[r2SCAN+rVV10] La₈SnBi₃Te₄ [R3̄m]: bare intraband plasma frequency ħω_p = 3.45 eV, ħω of the lowest plasmon = 0.97 eV, width of the transparent region above the plasmon frequency = 0.08 eV, solar absorptivity of the opaque material = 64 %, daylight transmittance of a 10 nm film = 43 %, hyperbolic bandwidth = 0.00 eV
[DFT-r2SCAN] VAu2 [Immm]: bare intraband plasma frequency ħω_p = 2.58 eV, ħω of the lowest plasmon = 11.46 eV, solar absorptivity of the opaque material = 49 %, daylight transmittance of a 10 nm film = 24 %, average interband ε₂ between 800 and 2500 nm = 24
[DFT-r2SCAN] TiNiAl [P6̄2m]: bare intraband plasma frequency ħω_p = 2.34 eV, minimum principal-axis bare plasma energy ħω_p,min = 0.78 eV, ħω of the lowest plasmon = 16.17 eV, plasmonic quality factor −ε_1/ε_2 at 633 nm = 0.02, solar absorptivity of the opaque material = 41 %, daylight transmittance of a 10 nm film = 19 %
[DFT-r2SCAN] YZr₂Zn [P4mm]: bare intraband plasma frequency ħω_p = 3.16 eV, minimum principal-axis bare plasma energy ħω_p,min = 2.03 eV, ħω of the lowest plasmon = 14.80 eV, plasmonic quality factor −ε_1/ε_2 at 633 nm = 0.25, solar absorptivity of the opaque material = 41 %, daylight transmittance of a 10 nm film = 29 %
[r2SCAN+rVV10] PdBi₃ [Im3̄]: bare intraband plasma frequency ħω_p = 3.61 eV, ħω of the lowest plasmon = 13.06 eV, plasmonic quality factor −ε_1/ε_2 at 633 nm = 0.45, solar absorptivity of the opaque material = 35 %, daylight transmittance of a 10 nm film = 23 %, average interband ε₂ between 800 and 2500 nm = 52
[DFT-r2SCAN] Ni₅IrZn₄ [P4/mmm]: bare intraband plasma frequency ħω_p = 5.21 eV, minimum principal-axis bare plasma energy ħω_p,min = 5.11 eV, ħω of the lowest plasmon = 12.76 eV, plasmonic quality factor −ε_1/ε_2 at 633 nm = 0.47, solar absorptivity of the opaque material = 33 %, daylight transmittance of a 10 nm film = 25 %
[DFT-r2SCAN] MgMn₃Fe₃P₄ [P6̄m2]: bare intraband plasma frequency ħω_p = 2.09 eV, minimum principal-axis bare plasma energy ħω_p,min = 1.88 eV, ħω of the lowest plasmon = 21.06 eV, solar absorptivity of the opaque material = 48 %, daylight transmittance of a 10 nm film = 21 %, hyperbolic bandwidth = 0.00 eV
[DFT-r2SCAN] SrAu₃Zn₂ [P6/mmm]: bare intraband plasma frequency ħω_p = 6.85 eV, minimum principal-axis bare plasma energy ħω_p,min = 5.44 eV, plasmonic quality factor −ε_1/ε_2 at 633 nm = 2.3, solar absorptivity of the opaque material = 21 %, daylight transmittance of a 10 nm film = 50 %, hyperbolic bandwidth = 0.00 eV
[DFT-r2SCAN] Ti₂Rh₅Sn [Pbam]: bare intraband plasma frequency ħω_p = 2.79 eV, minimum principal-axis bare plasma energy ħω_p,min = 1.95 eV, ħω of the lowest plasmon = 20.68 eV, solar absorptivity of the opaque material = 40 %, daylight transmittance of a 10 nm film = 10 %, hyperbolic bandwidth = 0.00 eV
[DFT-r2SCAN] TaRu3 [P63/mmc]: bare intraband plasma frequency ħω_p = 5.14 eV, minimum principal-axis bare plasma energy ħω_p,min = 4.46 eV, ħω of the lowest plasmon = 11.41 eV, plasmonic quality factor −ε_1/ε_2 at 633 nm = 0.06, solar absorptivity of the opaque material = 34 %, daylight transmittance of a 10 nm film = 12 %
[DFT-r2SCAN] NbNiIrAl [I-4m2]: bare intraband plasma frequency ħω_p = 1.52 eV, minimum principal-axis bare plasma energy ħω_p,min = 1.25 eV, ħω of the lowest plasmon = 20.76 eV, solar absorptivity of the opaque material = 45 %, daylight transmittance of a 10 nm film = 18 %, hyperbolic bandwidth = 0.00 eV
[r2SCAN+rVV10] Y2SnTe [I41/amd]: bare intraband plasma frequency ħω_p = 1.99 eV, ħω of the lowest plasmon = 14.87 eV, solar absorptivity of the opaque material = 58 %, daylight transmittance of a 10 nm film = 37 %, hyperbolic bandwidth = 0.00 eV, average interband ε₂ between 800 and 2500 nm = 16
[DFT-r2SCAN] Ru₂PdAl₃ [P4/mmm]: bare intraband plasma frequency ħω_p = 5.43 eV, minimum principal-axis bare plasma energy ħω_p,min = 3.95 eV, solar absorptivity of the opaque material = 43 %, daylight transmittance of a 10 nm film = 37 %, average interband ε₂ between 800 and 2500 nm = 24
[DFT-r2SCAN] TaMn₄Al [F4̄3m]: bare intraband plasma frequency ħω_p = 2.61 eV, ħω of the lowest plasmon = 19.68 eV, plasmonic quality factor −ε_1/ε_2 at 633 nm = 0.10, solar absorptivity of the opaque material = 38 %, daylight transmittance of a 10 nm film = 16 %, average interband ε₂ between 800 and 2500 nm = 50
[DFT-r2SCAN] Zr₂Pd₂AgAuIn₂ [P4̄m2]: bare intraband plasma frequency ħω_p = 4.30 eV, minimum principal-axis bare plasma energy ħω_p,min = 4.14 eV, ħω of the lowest plasmon = 12.65 eV, solar absorptivity of the opaque material = 48 %, daylight transmittance of a 10 nm film = 36 %, hyperbolic bandwidth = 0.00 eV
[DFT-r2SCAN] Hf3Zn11 [Immm]: bare intraband plasma frequency ħω_p = 3.67 eV, minimum principal-axis bare plasma energy ħω_p,min = 3.46 eV, ħω of the lowest plasmon = 14.05 eV, solar absorptivity of the opaque material = 43 %, daylight transmittance of a 10 nm film = 27 %, hyperbolic bandwidth = 0.00 eV